## trigonal ordered WS₁.₅Se₀.₅ (P3̄m1), P3̄m1-type order, 5% pairs of dissimilar atoms
BLYP results
remark: doubtful: it includes the strain energy of another functional's geometry
energy measured from that of the P3̄m1 ordering with an unlike-pair fraction of 20%: -0.269 meV per atom

## trigonal ordered WS₀.₅Se₁.₅ (P3̄m1), P3̄m1-type order, 5% pairs of dissimilar atoms
SCAN results
remark: doubtful: it includes the strain energy of another functional's geometry
energy measured from that of the P3̄m1 ordering with an unlike-pair fraction of 20%: 0.099 meV per atom

## Mo2SeTe3 (P-3m1), P-3m1 order with 5% unlike pairs
DFT-LDA results
remark: doubtful: it includes the strain energy of another functional's geometry
energy measured from that of the P3̄m1 ordering with an unlike-pair fraction of 20%: 0.680 meV per atom